## K2La2Se3 (space group R-3m, rhombohedral)
r2SCAN+rVV10 results
formation energy per atom: -1.83 eV atom⁻¹

## In7AlP8 (space group F-43m, cubic), (110)-oriented surface
the study of adsorption in HSE06+D4 (starting from r2SCAN+rVV10's structures) results
adsorption energy ΔE_O calculated with HSE06+D4: 0.04 eV
adsorption energy ΔE_S calculated with HSE06+D4: -0.17 eV
E_ads(O) − E_ads(S) (HSE06+D4): 0.21 eV

## MgCu4In (space group F-43m, cubic)
r2SCAN results
magnetic moment per atom: 0.00 Bohr magnetons per atom

## ScCoSi (space group P-62m, hexagonal)
r2SCAN results
remark: the magnetic order is undecided
magnetic moment per atom: 0.11 Bohr magnetons per atom

## KBiO3 (space group Pn-3)
HSE06 results
calculated VBM–CBM gap: 2.16 eV
lab value: KBiO3 (phase not stated): band gap 2.04 eV

## CuHgSiPS2 (space group P2_1, monoclinic), (001)-oriented surface
r2SCAN results
ionisation energy: 5.41 eV

## YIrS3 (space group Cmcm, orthorhombic)
r2SCAN results
calculated minimum direct band gap: 0.76 eV
calculated fundamental gap including spin–orbit effects: 0.78 eV

## NaLiBa2B12Se2 (space group C2/m, monoclinic)
r2SCAN results
shear modulus: 59 GPa
E-modulus: 142 GPa

## B4As3S4 (space group P-3, trigonal)
r2SCAN+rVV10 results
formation energy per atom: -0.35 eV atom⁻¹

## Cs4Li3MgSbTe3 (space group P4/nmm)
HSE06+D3 results
cell volume per atom: 32.4 Å^3/atom

## Hg2ZnBeS4 (space group I-4, tetragonal)
the study of doping limits (r2SCAN, against HSE06's band edges) results
E_pin(p-type) − E_VBM: 0.06 eV
n-type doping limit below the conduction band minimum: 0.11 eV
max(n-type doping limit below CBM, p-type doping limit above VBM): 0.11 eV

## Cr (space group Im-3m), (110) surface
r2SCAN results
surface energy γ: 2.79 J/m2
lab value: Cr (bcc, Im-3m): mean surface energy 2.32 J/m² (best value, extrapolated to 0 K)

## Nd2AlN3 (space group C2/c, monoclinic)
HSE06 results
remark: 4f levels left out
calculated minimum direct band gap: 2.44 eV
calculated fundamental gap including spin–orbit effects: 2.25 eV

## Ba5V3O12F (space group P63/m), (0001) surface
r2SCAN results
remark: may be polar
surface energy γ: 1.12 J/m2

## TlIn7P8 (space group F-43m, cubic), (331)-oriented surface
r2SCAN+rVV10 results
remark: may be polar
surface energy γ: 0.92 J/m2

## Ni12Cu5Zn5InTe2 (space group P4/mmm, tetragonal)
r2SCAN results
formation energy per atom: -0.11 eV atom⁻¹